First-principles data

1. Ag2 Ga1 Se4 Sn1 [I-4], Mn_Ag defect (site 1 of 2), 1-in-10 replacement: GGA-PBEsol density of states within about 0.4 eV of the Fermi level 0.246 states/eV per atom, spin polarisation near the Fermi level 17.12 %, net spin moment of the cell 3.04 μB, largest spin moment on one atom 3.675 μB
2. Ag3 Ga1 Mg4 [P4/mmm]: GGA-PBEsol density of states within about 0.4 eV of the Fermi level 0.299 states/eV per atom